DFT results

monoclinic SnSi5C2Ge4 in Cm, #8 (uniaxially strained by +1.6% along [100]) was studied in DFT (LDA), where its mean atomic volume equals 17.6 Å³/atom.